Calculations on Be7C2N2 in P-4m2, no. 115 with r2SCAN yield a calculated density of 2.57 g cm⁻³, a decomposition energy (negative if stable) of 46 meV per atom and a cohesive energy of the solid of 5.34 eV per atom.
With r2SCAN, we obtain for TaNb2MoIr2Pt6 in Pmm2, no. 25 a formation energy from the elements of -0.64 eV per atom.